Computed values

Task: estimate the DFT-PBEsol result for Ta3SbS10 (Pmm2, orthorhombic).
Answer: volume 26 Å³ per atom

Q: What does rev-vdW-DF2 give for ZrPdSe4 (P2/m) (+1.2% uniaxial strain along [001])?
A: The volume is 23 Å³ per atom.

Q: What does DFT-PBEsol give for NiPtZr2 (P4/mmm, tetragonal)?
A: The volume is 17 Å³ per atom.

Task: estimate the DFT (LDA) result for Al4TeSe2S (R3m, rhombohedral).
Answer: volume 25 Å³ per atom

Task: estimate the SevenNet-0 (machine-learned potential) result for Al4AgRhRu2 (R-3m, rhombohedral).
Answer: volume 14 Å³ per atom

Task: estimate the DFT (LDA) result for L11 CuNi (R-3m, rhombohedral) (under uniaxial strain of -2.4% in the [1-100] direction).
Answer: volume 10 Å³ per atom

Q: What does PBE+D3(BJ) give for Ga2NP (Amm2, orthorhombic)?
A: The volume is 16 Å³ per atom.

Q: What does DFT-PBEsol give for NbTaLi2O6 (R3, rhombohedral) (under uniaxial strain of -2% in the [0001] direction)?
A: The volume is 10 Å³ per atom.